Simulation summary

| Compound | Symmetry | Method | Wavelength (dip in reflectance) [nm] | Reflectance (dip in reflectance) [%] |
|---|---|---|---|---|
| CaRuGa5 | P4/mmm, No. 123 | r2SCAN meta-GGA | 490 | 56 |
| Sc4RuAl | C2/c | r2SCAN meta-GGA | 460 | 43 |
| ScRuPdGa | F-43m, No. 216 | r2SCAN meta-GGA | 560 | 42 |
| Ni2TiGe | P63/mmc, No. 194 | r2SCAN meta-GGA | 720 | 45 |
| CuMnTe2 | P-4m2, No. 115 | r2SCAN+rVV10 | 720 | 5 |
| Ca4Rh3H12 | Im-3m, No. 229 | r2SCAN meta-GGA | 480 | 1 |
| BaSrIr2N2 | P-4m2, No. 115 | r2SCAN meta-GGA | 550 | 36 |
| V4SiC2As | P-6m2 | r2SCAN meta-GGA | 420 | 41 |
| MgZr4Rh5 | P4/mmm, No. 123 | r2SCAN meta-GGA | 480 | 37 |
| Ti4SiN2 | Cmcm, No. 63 | r2SCAN meta-GGA | 440 | 41 |
| Mg6AuSn | P4/mmm, No. 123 | r2SCAN meta-GGA | 570 | 71 |
| SrCo2P2N | I4/mmm, No. 139 | r2SCAN meta-GGA | 520 | 27 |
| CaPtZn2 | Pnma | r2SCAN meta-GGA | 490 | 46 |
| LaAuZn2Ga | Imm2, No. 44 | r2SCAN meta-GGA | 400 | 35 |
| ordered NiGa0.5Al0.5 | P4/mmm, No. 123 | r2SCAN meta-GGA | 620 | 33 |
| ReIr | P-6m2, No. 187 | r2SCAN meta-GGA | 720 | 49 |